amorphous InGaZnO4, Zn atom (bonded to 4 O; to 5 O without the defect; 2.14 Å from the defect) at an O vacancy (charge +2; the missing O was bonded to 1 In, 1 Ga and 1 Zn; nearest metals Ga at 2.1 Å, Zn at 2.1 Å, In at 2.5 Å, Ga at 3.0 Å and Zn at 3.4 Å) by HSE06 on r2SCAN geometries (remark: such values missed their lab check; a learned potential made the glass) -> ⁶⁷Zn C_Q -25.0 MHz